Simulation summary

* oxygen vacancy (V_O) in amorphous indium gallium zinc oxide with In:Ga:Zn = 1:2:1, 171-atom cell, configuration 1, Fermi energy at the conduction band edge, ½O2 reference: DD-PBE0 (remark: a learned potential made the glass; not checked against measurements) sum of the lowest formation energy and the long-range migration barrier, charge +2 4.86 eV
* hydroxylated monoclinic HfO2(-111), with 2.3 terminal OH and 2.3 bridging OH per nm², surface Hf atom (bonded to 6 O, and to O of the adsorbate; 1.6 Å below the adsorbate-free surface's top heavy atom) beside the adsorbed product of the step O-H* + O-Hf(OH)3* → (O)2Hf(OH)2* + H2O (earlier: HfCl4 binds at O-H and loses Cl as HCl, then H2O replaces the grafted group's Cl with OH, releasing HCl (three times)), coverage 0.76 per nm²: r2SCAN ΔSCF on r2SCAN+rVV10 geometries (remark: its lab check passed, but had no case like this; its calibration, in a metal, may not carry over; the product may have lower forms; less sure for a transition metal in a compound) Hf 4f7/2 XPS binding energy referred to the vacuum level of the surface before adsorption and calibrated to a single measured peak 21.63 eV
* polar orthorhombic HfO2 (space group 29) with cation-site Mg at 3.12% and compensating O vacancies on 1.56% of the O sublattice, (111) thin film under -2% epitaxial strain, equal biaxial, one Hf31MgO63 SQS supercell, single-domain, Cartesian 1 along the longest lattice vector of the polar cell, 3 along +P with fluorite as the zero of polarization: r2SCAN+rVV10 (remark: not checked against measurements) elastic stiffness coefficient c11 (Voigt notation) 440 GPa, elastic stiffness coefficient c22 (Voigt notation) 421 GPa, elastic stiffness coefficient c33 (Voigt notation) 408 GPa, elastic stiffness coefficient c23 (Voigt notation) 143 GPa, elastic stiffness coefficient c13 (Voigt notation) 140 GPa, elastic stiffness coefficient c12 (Voigt notation) 180 GPa
* gas-phase oxidative addition RhCp + H2O → RhHCp(OH): ωB97M-V//ωB97X-D3(BJ) Eckart transmission coefficient at 100 °C for the highest-energy transition state of the singlet path 2.8, Eckart transmission coefficient at 200 °C for the highest-energy transition state of the singlet path 1.8, Eckart transmission coefficient at 300 °C for the highest-energy transition state of the singlet path 1.5, Eckart transmission coefficient at 400 °C for the highest-energy transition state of the singlet path 1.3
* elementary step CH3CH2CH3* → CH3CHCH3* + H* at the N/Ti-terminated (100) surface of TiN: r2SCAN+rVV10//rev-vdW-DF2 (remark: the same calculation in rev-vdW-DF2 missed its lab check) energy barrier for the surface reaction from the adsorbed initial state 1.42 eV, apparent activation barrier, referenced to the gas-phase reactant 0.99 eV
* pristine W(110) after an uptake of 1.2 O atoms nm⁻², recoil ejection of O from the surface, PKA: outermost O with 3 O–W bonds to the surface, direction: outward normal, cell: 0.85 nm², temperature: 0 K: RPBE on r2SCAN geometries (remark: the same calculation in r2SCAN missed its lab check on differences between elements' cohesive energies) E_removal (neutral O to infinite separation, unrelaxed) 6.82 eV
* W substituting for Ta in amorphous Ir45Ta55, site average: RPBE on r2SCAN geometries (remark: the same calculation in r2SCAN missed its lab check; a learned potential made the glass; only 2 sites gave a value; sites were chosen for an easy hop of the host's atom) vacancy-mechanism activation energy referenced to Ta self-diffusion, ΔE_m − E_b with E_b positive for attraction 0.99 eV
* α-cristobalite SiO2(101) with 4.9 single silanols per nm², N atom (in C12H29HfN3; bonded to 2 C and Hf; N-C 1.38 to 1.46 Å, N-Hf 2.10 Å) of the adsorbed product of the step O-Hf(NEt2)3* + H → O-Hf(NEt2)2(NEtCHMe)* + H2 (earlier: Hf(NEt2)4 binds at O-H and loses NEt2 as HNEt2), coverage 0.61 per nm²: HSE06 ΔSCF on r2SCAN+rVV10 geometries (remark: its lab check passed, but had no case like this; the product may have lower forms) N 1s XPS binding energy referred to the vacuum level of the surface before adsorption and calibrated to a single measured peak 403.35 eV
* diamond cubic Si (Fd-3m), Au on Si's site next to C on Si's site, net spin 1 μB at charge 0 and 2 μB at charge -1: HSE06 (remark: the spin is unsure; such energies were too low in their lab check) vertical photoluminescence energy for electron capture at charge 0 0.41 eV, E_opt (vertical), electron photoionization to the conduction band from charge -1 0.64 eV, vertical PL energy, valence band hole captured by the defect at q = -1 0.50 eV, optical ionization energy (vertical) for hole detrapping from charge 0 0.73 eV
* gaseous Y(mmp)3, mmp: 1-methoxy-2-methyl-2-propoxo: PBE0-D3(BJ) minimum Y-O distance from the central atom to a ligand 2.109 Å, largest Y-O separation between central Y and a ligand O 2.506 Å, q_IAO of the central Y 1.33 e, QTAIM charge on the central Y 2.25 e
* amorphous Ga-Zn oxide (Ga:Zn = 1:2), O atom (bonded to 1 Ga and 3 Zn; 2.92 Å from the defect) at an O vacancy (charge 0; the missing O was bonded to 4 Zn; nearest metals Zn at 1.5 Å, Zn at 1.5 Å, Zn at 1.8 Å, Ga at 2.9 Å and Zn at 3.0 Å): HSE06 on r2SCAN geometries (remark: such values missed their lab check; a learned potential made the glass) ¹⁷O quadrupole coupling C_Q (eQV_zz/h) 2.73 MHz
* amorphous InGaZnO4 with 6.9 OH per nm², Ta atom (bonded to 5 N, and to O of the surface) of intact adsorbed Ta(NMe2)5, coverage 0.86 per nm²: PBEsol ΔSCF on r2SCAN+rVV10 geometries (remark: not checked against measurements; one small patch, and a learned potential made the glass; the surface is metastable, as it has a lower form; at best metastable, as a reacted form is lower; less sure for a transition metal in a compound) core-level Ta 4f7/2 binding-energy shift (relative to Ta bonded to 5 N in gaseous Ta(NMe2)5) 0.05 eV
* interstitial H in amorphous In-Zn oxide (In:Zn = 1:3), 153-atom sample no. 2: HISS (remark: a learned potential made the glass; the activation energy is too high, to judge by measurements) E_m (long-range, from the deepest site), q = +1 1.53 eV
* β-Si3N4, C substituting for Si neighboring Al substituting for Si, charge 0, spin 1/2, about C1 symmetry, nucleus: C with 3 N at 1.35 to 1.41 Å, part of the defect, 2.58 Å from the atom with the most spin: r2SCAN on HSE06 geometries Voronoi atomic spin population ρ -0.001 electrons
* electron-induced heterolytic cleavage IrF2Cl → IrFCl⁺ + F⁻ in the gas phase: CCSD(T)//ωB97X-D3(BJ) (remark: not checked against measurements) thermochemical threshold at 0 K 10.12 eV
* amorphous indium zinc oxide with an atomic In:Zn ratio of 1:1, O atom (bonded to 4 In; 3.10 Å from the defect) at an O vacancy (charge +2; the missing O was bonded to 4 In; nearest metals In at 2.3 Å, In at 2.3 Å, In at 2.3 Å, In at 2.5 Å and In at 3.3 Å): LAK on r2SCAN geometries (remark: such values missed their lab check; a learned potential made the glass; the structure isn't a minimum in HSE06; includes a lasting rearrangement of the glass) ¹⁷O quadrupole coupling C_Q (eQV_zz/h) -1.20 MHz